First-principles data

DFT-r2SCAN run on Ru (P63/mmc), compressed along the [2-1-10] axis, cell otherwise free to relax (remark: past the first instability in r2SCAN) finished: E_strain at 18% compressive strain = 1086.3 meV atom⁻¹
DFT-r2SCAN run on Al (Fm-3m), in biaxial tension in (100), equal strains in the plane, free along its normal finished: strain energy at 0.8% biaxial strain = 0.9 meV atom⁻¹, strain energy at 2% biaxial strain = 5.4 meV atom⁻¹, strain energy at 4% biaxial strain = 20.1 meV atom⁻¹, strain energy at 6% biaxial strain = 41.5 meV atom⁻¹, strain energy at 8% biaxial strain = 68.6 meV atom⁻¹, strain energy at 9% biaxial strain = 83.5 meV atom⁻¹
DFT-r2SCAN run on LiTaO3 (R3c), LiNbO3 prototype, [10-10] compression, all other stresses zero (remark: past the first instability in r2SCAN) finished: E_strain at 18% compressive strain = 291.3 meV atom⁻¹, E_strain at 20% compressive strain = 366.5 meV atom⁻¹, E_strain at 21% compressive strain = 406.4 meV atom⁻¹, E_strain at 21.5% compressive strain = 426.3 meV atom⁻¹
DFT-r2SCAN run on Si (Fd-3m), in shear on (111) along [1-10], other stresses relaxed finished: elastic strain energy per atom at a shear strain of 21% = 149.0 meV atom⁻¹, elastic strain energy per atom at a shear strain of 24.5% = 193.8 meV atom⁻¹, elastic strain energy per atom at a shear strain of 28% = 240.5 meV atom⁻¹, elastic strain energy per atom at a shear strain of 31.5% = 287.6 meV atom⁻¹, elastic strain energy per atom at a shear strain of 35% = 332.9 meV atom⁻¹
DFT-r2SCAN run on WSi2 (I4/mmm), C11b structure, uniaxial tension along [110], all other stress components relaxed (remark: past the first instability in r2SCAN) finished: strain energy at 27.5% tensile strain = 736.7 meV atom⁻¹
DFT-r2SCAN run on TiSi2 (Fddd), C54 structure, axes b < a < c, in biaxial tension in (010), equal strains in the plane, free along its normal finished: strain energy at 0.8% biaxial strain = 2.1 meV atom⁻¹, strain energy at 2% biaxial strain = 12.7 meV atom⁻¹, strain energy at 4% biaxial strain = 47.7 meV atom⁻¹, strain energy at 6% biaxial strain = 100.3 meV atom⁻¹, strain energy at 8% biaxial strain = 165.5 meV atom⁻¹
DFT-r2SCAN run on HfO2 (P21/c), baddeleyite structure, axes a < b < c, β = 100°, in compression along [100], other stresses relaxed finished: E_strain at 0.8% compressive strain = 0.6 meV atom⁻¹, E_strain at 2% compressive strain = 3.5 meV atom⁻¹, E_strain at 4% compressive strain = 13.4 meV atom⁻¹, E_strain at 6% compressive strain = 29.1 meV atom⁻¹, E_strain at 8% compressive strain = 49.8 meV atom⁻¹, E_strain at 10% compressive strain = 74.1 meV atom⁻¹
DFT-r2SCAN run on TaN (P-6m2), WC-type structure, in compression along [10-10], other stresses relaxed finished: E_strain at 0.8% compressive strain = 1.3 meV atom⁻¹, E_strain at 2% compressive strain = 8.4 meV atom⁻¹, E_strain at 4% compressive strain = 35.0 meV atom⁻¹, E_strain at 6% compressive strain = 82.1 meV atom⁻¹, E_strain at 8% compressive strain = 150.6 meV atom⁻¹, E_strain at 10% compressive strain = 241.7 meV atom⁻¹
DFT-PBEsol run on Fe (Im-3m), tensile loading in the [111] direction, uniaxial stress state finished: strain energy at 1% tensile strain = 1.1 meV atom⁻¹, strain energy at 2.5% tensile strain = 6.4 meV atom⁻¹, strain energy at 5% tensile strain = 22.3 meV atom⁻¹, strain energy at 7.5% tensile strain = 43.9 meV atom⁻¹, strain energy at 10% tensile strain = 70.5 meV atom⁻¹, strain energy at 12.5% tensile strain = 102.5 meV atom⁻¹
DFT-r2SCAN run on AlN (P63mc), periodically ordered alloy containing 1 Y_Al per 2 Al lattice sites, wurtzite, charge-neutral AlYN2 cell, space group P3m1, Y occupying entire (0001) planes, (10-10)[-12-10] shear with all other stress components relaxed finished: elastic strain energy per atom at a shear strain of 1.4% = 0.5 meV atom⁻¹, elastic strain energy per atom at a shear strain of 3.5% = 2.9 meV atom⁻¹, elastic strain energy per atom at a shear strain of 7% = 11.2 meV atom⁻¹, elastic strain energy per atom at a shear strain of 10.5% = 24.0 meV atom⁻¹, elastic strain energy per atom at a shear strain of 12.2% = 31.5 meV atom⁻¹, elastic strain energy per atom at a shear strain of 14% = 39.6 meV atom⁻¹
DFT-r2SCAN run on Mo (Im-3m), sheared along [-1-11] on (123), cell otherwise free to relax finished: elastic strain energy per atom at a shear strain of 19.2% = 207.7 meV atom⁻¹, elastic strain energy per atom at a shear strain of 21% = 236.2 meV atom⁻¹
DFT-r2SCAN run on SiO2 (P3121), α-quartz structure, in tension along [2-1-13], other stresses relaxed (remark: the indices depend on the axes' setting, which may be turned 180° about c from the usual one) finished: strain energy at 7.2% tensile strain = 18.9 meV atom⁻¹, strain energy at 7.5% tensile strain = 20.4 meV atom⁻¹, strain energy at 8.8% tensile strain = 28.1 meV atom⁻¹, strain energy at 10% tensile strain = 38.2 meV atom⁻¹, strain energy at 12.5% tensile strain = 65.1 meV atom⁻¹, strain energy at 15% tensile strain = 101.0 meV atom⁻¹
DFT-r2SCAN run on GaN (P63mc), periodically ordered alloy containing 1 In_Ga per 6 Ga lattice sites, wurtzite-type, uncharged Ga5InN6 cell in space group P31m, under pure shear stress along [-12-10] on (10-10), remaining stresses relaxed finished: elastic strain energy per atom at a shear strain of 21% = 148.6 meV atom⁻¹, elastic strain energy per atom at a shear strain of 24.5% = 193.8 meV atom⁻¹, elastic strain energy per atom at a shear strain of 28% = 240.8 meV atom⁻¹, elastic strain energy per atom at a shear strain of 31.5% = 287.3 meV atom⁻¹
DFT-r2SCAN run on CoSi2 (Fm-3m), fluorite-type structure, in uniaxial strain normal to (100), lateral lattice held (remark: run without spin, though a magnetic state lies lower at the highest stress; past the first instability in r2SCAN) finished: strain energy at 45% tensile strain = 928.9 meV atom⁻¹, strain energy at 48% tensile strain = 1016.1 meV atom⁻¹, strain energy at 51% tensile strain = 1103.4 meV atom⁻¹, strain energy at 54% tensile strain = 1190.6 meV atom⁻¹, strain energy at 57% tensile strain = 1277.2 meV atom⁻¹, strain energy at 60% tensile strain = 1363.0 meV atom⁻¹
DFT-r2SCAN run on InP (F-43m), sheared along [1-10] on (111), cell otherwise free to relax finished: elastic strain energy per atom at a shear strain of 21% = 87.4 meV atom⁻¹, elastic strain energy per atom at a shear strain of 24.5% = 115.5 meV atom⁻¹, elastic strain energy per atom at a shear strain of 28% = 145.8 meV atom⁻¹, elastic strain energy per atom at a shear strain of 31.5% = 177.7 meV atom⁻¹, elastic strain energy per atom at a shear strain of 35% = 210.0 meV atom⁻¹, elastic strain energy per atom at a shear strain of 38.5% = 240.9 meV atom⁻¹
DFT-PBEsol run on Ni (Fm-3m), sheared along [1-10] on (110), cell otherwise free to relax finished: elastic strain energy per atom at a shear strain of 1.4% = 0.5 meV atom⁻¹, elastic strain energy per atom at a shear strain of 3.5% = 2.7 meV atom⁻¹, elastic strain energy per atom at a shear strain of 7% = 10.7 meV atom⁻¹, elastic strain energy per atom at a shear strain of 10.5% = 23.1 meV atom⁻¹, elastic strain energy per atom at a shear strain of 14% = 38.7 meV atom⁻¹, elastic strain energy per atom at a shear strain of 17.5% = 56.3 meV atom⁻¹